* gas-phase dissociative ionization e⁻ + SiMeEt → SiMe + C2H5⁺ + 2 e⁻: r2SCAN-D4//ωB97X-D3(BJ) (remark: not checked against measurements) thermochemical reaction threshold ΔE(0 K) 10.99 eV
* bare Co(0001), ordered monolayer of the thiol C11H24S (R-SH → RS* + ½ H2, R = undecyl), 5.44 molecules per nm², 2 per cell: optB88-vdW on rev-vdW-DF2 geometries (remark: this kind of calculation missed its lab check; such changes were mostly too negative; noisy by about 0.05 eV) work function change upon coating -1.68 eV